First-principles data

compound & system & functional & remark & result \\
\hline
palladium in place of an titanium atom in amorphous Ti38B25N37 & mean over sites & r2SCAN meta-GGA & not checked against measurements; a learned potential made the glass; some hops differ from the host atom's; sites were chosen for an easy hop of the host's atom & vacancy binding energy, Eb, with a neighbouring Ti vacancy (positive if attractive) -0.20 eV; activation energy of the vacancy hop relative to that of Ti itself (difference in barriers minus vacancy binding) -0.11 eV \\
niobium in place of an titanium atom in amorphous Ru50Ti50 & mean over sites & PBEsol on r2SCAN geometries & not checked against measurements; a learned potential made the glass; only 1 site gave a value; sites were chosen for an easy hop of the host's atom & vacancy binding energy, Eb, with a neighbouring Ti vacancy (positive if attractive) -0.05 eV; Em into a neighbouring V_Ti 1.07 eV \\
niobium in place of an titanium atom in amorphous TiSi & mean over sites & RPBE on r2SCAN geometries & not checked against measurements; a learned potential made the glass; sites were chosen for an easy hop of the host's atom & vacancy binding energy, Eb, with a neighbouring Ti vacancy (positive if attractive) 0.03 eV; Em into a neighbouring V_Ti 1.07 eV; activation energy of the vacancy hop relative to that of Ti itself (difference in barriers minus vacancy binding) 0.21 eV \\
Mg on Ti's site in amorphous TiB2 & mean over sites & r2SCAN meta-GGA & not checked against measurements; a learned potential made the glass; sites were chosen for an easy hop of the host's atom & vacancy binding energy, Eb, with a neighbouring Ti vacancy (positive if attractive) 0.14 eV \\
beryllium in place of an titanium atom in amorphous Ru50Ti50 & mean over sites & PBEsol on r2SCAN geometries & not checked against measurements; a learned potential made the glass; only 1 site gave a value; sites were chosen for an easy hop of the host's atom & vacancy binding energy, Eb, with a neighbouring Ti vacancy (positive if attractive) 0.23 eV; Em into a neighbouring V_Ti 0.90 eV \\
tin in place of an titanium atom in amorphous Ti47N33O20 & mean over sites & RPBE on r2SCAN geometries & not checked against measurements; a learned potential made the glass; only 2 sites gave a value; sites were chosen for an easy hop of the host's atom & vacancy binding energy, Eb, with a neighbouring Ti vacancy (positive if attractive) 0.13 eV; activation energy of the vacancy hop relative to that of Ti itself (difference in barriers minus vacancy binding) -0.54 eV \\